First-principles data

amorphous InGaZnO4 with a low mass density of 5.53 g cm⁻³, H atom (neighbours Zn at 1.62 Å (which has 3 O), Zn at 1.69 Å (3 O); nearest O at 2.75 and 2.84 Å) at an O vacancy holding one H (charge 0; as H on metal; the missing O was bonded to 1 In and 2 Zn; nearest metals Zn at 1.3 Å, Zn at 2.1 Å, In at 2.1 Å, Ga at 3.1 Å and Zn at 3.7 Å) by HSE06 on r2SCAN geometries (remark: not checked against measurements; a learned potential made the glass; it may ionize in a larger cell; this form is never the stable one in HSE06) -> isotropic part of the ¹H hyperfine tensor 90 MHz, smallest-magnitude principal value of the ¹H hyperfine tensor 87.0 MHz, principal value of A(¹H) with the second-largest magnitude 88.0 MHz, strongest principal hyperfine coupling to the hydrogen-1 nucleus 95.0 MHz